{"formula": "Cs3AuS", "sg": "Pnma, orthorhombic", "xc": "r2SCAN+rVV10", "average Bader charge of Cs [e]": 0.75, "average Bader charge of Au [e]": -0.80, "average Bader charge of S [e]": -1.45}
{"formula": "C11H12N2O3S", "sg": "P-1, triclinic", "xc": "r2SCAN+rVV10", "⟨V_Bader⟩(C) [Å^3]": 8.5, "⟨V_Bader⟩(H) [Å^3]": 5.6, "⟨V_Bader⟩(O) [Å^3]": 15.4, "⟨V_Bader⟩(N) [Å^3]": 16.1, "⟨V_Bader⟩(S) [Å^3]": 23.7}
{"formula": "Rb2NaEuF6", "sg": "I4/m, tetragonal", "xc": "r2SCAN", "electric field gradient V_zz at Rb [×10²¹ V/m²]": -2.37, "Rb-site field-gradient asymmetry parameter": 0.10, "magnitude of the Rb quadrupole coupling constant [MHz]": 7.65, "highest-frequency Rb NQR line [MHz]": 3.83, "electric field gradient V_zz at Na [×10²¹ V/m²]": -0.053, "Na-site field-gradient asymmetry parameter": 0.41}
{"formula": "ScTiRh6", "sg": "P4/mmm", "xc": "r2SCAN", "L* (CIELAB colour)": 85, "CIELAB a*": -1, "color parameter b*": 7, "C* value in CIELAB color space": 7}
{"formula": "Cd2Mn(PO4)2", "sg": "P-1, triclinic", "xc": "r2SCAN+U", "computed bandgap energy [eV]": 2.24}
{"formula": "LaNiGa11", "sg": "C2/m, monoclinic", "xc": "r2SCAN", "E_form [eV per atom]": -0.17}
{"formula": "V2Ni8Ge", "sg": "C2/m, monoclinic", "xc": "r2SCAN", "volume [Å³ per atom]": 11.1}
{"formula": "germanium", "sg": "P42/mnm, tetragonal", "xc": "r2SCAN+SOC", "valence-band spin splitting [meV]": 0.00, "k-linear spin-splitting coefficient of the valence band [eV Å]": 0.00, "energy separation of the spin-split conduction bands [meV]": 0.00, "conduction band spin splitting parameter α_c [eV Å]": 0.00}